Computed values

formula  space group  system  theory  remark  result
Ru2Si  #62  (0 1 0)-oriented surface, 6.0-Å-thick slab  r2SCAN  -  mean nearest-neighbour distance 2.413 angstrom; geometric slab thickness excluding atomic radii 4.035 angstrom; shortest interatomic distance 2.398 angstrom
InAsO4  I41/amd  (100) surface, 10.3 Å film  MACE-MPA-0+D3(BJ) (machine-learned potential)  -  γ_surf 0.57 J/m^2
SnGeTe2  #63  -  HISS  doubtful: it includes the strain energy of another functional's geometry  excess enthalpy over a mechanical mixture of I4/mmm GeTe and I4/mmm SnTe 10.57 meV/atom
Fe3Ge  #223  neutral point defect Fe_Ge, calculated in a cell of 32 atoms  PBEsol  -  density of states within about 0.4 eV of the Fermi energy 0.785 states/eV per atom; spin polarization P close to the Fermi level -10.04 %; net spin magnetization integrated over the cell 55.05 Bohr magnetons; largest local magnetic moment (spin contribution) 2.291 Bohr magnetons